r²SCAN gives Rb3Bi2(PO4)3 (Ia-3d) a magnetization M of 0.00 μB per atom. r²SCANh gives Hf11MoN16 (P2) a calculated energy band gap of 0.94 eV. r²SCAN gives monoclinic BaLaPd₄Ra₂ (P2₁/m) a heat of formation of -0.59 eV atom⁻¹. r²SCAN+D4 gives rhombohedral Bi₂C₂Zr₃ (R-3m) a magnetization M of 0.00 μB per atom.